DFT results

| Formula | Symmetry | Case | Method | Remark | Result |
|---|---|---|---|---|---|
| tau-boride Zr2Co21B6 | - | - | DFT-r2SCAN | - | largest atom-resolved magnetic moment 2.13 μB; saturation magnetic polarisation Js 1.09 T; unsigned degree of spin polarisation at EF 63 %; min(E_non-FM) − EFM 19 meV per magnetic atom |
| Ag2GeTe2Se | Cmc21 | (100) surface | r2SCAN+rVV10 | - | ionization potential (IP) 5.1 eV |
| intermetallic MoPd2(013) | No. 71 | - | r2SCAN+rVV10 | - | E_surf 2.6 J m-2 |
| NaRu2V3O12 (sodium ruthenium vanadium oxide) | No. 2 | - | r2SCAN+U with the gap of HSE06, with independent particles | - | film extinction coefficient at 248 nm 1.07; refractive index n of the film at 248 nm 2.21 |
| TiNb4In | Cmmm | - | DFT-r2SCAN | the magnetic order is undecided | total magnetic moment per atom 0.0 μB/atom |
| intermetallic NiGaSn | No. 216 | - | r2SCAN+rVV10 | - | density ρ 8.04 g/cm^3; E_hull (compound itself excluded from the hull) 37 meV/atom; cohesive energy 4.04 eV per atom; density of states at the Fermi level 0.31 per eV per atom |
| Ca2CuGe2 (calcium copper germanide) | No. 12 | - | DFT-r2SCAN | - | bulk elastic modulus 61 GPa |
| intermetallic BaInSn | No. 187 | - | DFT-r2SCAN | - | total magnetic moment per atom 0.0 μB/atom |
| ordered Ba0.4Sr0.4Ca0.2TiO3 | No. 6 | - | DFT-r2SCAN | - | κph,a (300 K, r2SCAN BTE) 2.92 W m-1 K-1; κL along b at room temperature (r2SCAN, phonon BTE) 4.00 W m-1 K-1; c-axis lattice thermal conductivity at room temperature from the Boltzmann transport equation with r2SCAN 2.15 W m-1 K-1; phonon mean free path at 50% cumulative lattice thermal conductivity at room temperature (BTE, r2SCAN) 1.5 nm; average lattice thermal conductivity κL at room temperature without isotope scattering (Boltzmann transport equation, r2SCAN) 3.04 W m-1 K-1; Γ_4ph/Γ_total of heat-carrying phonons at room temperature (r2SCAN, BTE) 14.6 % |
| Cu4MnSe4 (copper manganese selenide) | No. 121 | - | DFT-r2SCAN | - | formation energy -0.3 eV per atom |
| Cs2HgSiTe4 | I-42m | - | r2SCANh | - | high-frequency dielectric constant 5.65; min. optical phonon freq. (Γ point) 27 cm⁻¹; maximum phonon frequency ω_max at Γ (with NAC) 369 cm⁻¹ |
| Cu2SiSe3 | Cc | - | r2SCAN with independent particles and HSE06's gap, where absorption reaches 1 per μm | - | photon energy at which the absorption coefficient reaches 1 μm⁻¹ 1.48 eV |